DFT results

At the revTPSS level, Pb2SSe (R-3m) (remark: doubtful: it includes the strain energy of another functional's geometry) shows an E_form of -0.55 eV/atom.
According to optPBE-vdW, Sn2Cd6Se6TeS (Imm2) has an electronic density of states near the Fermi level (within about 0.4 eV) of 0.156 states/eV per atom.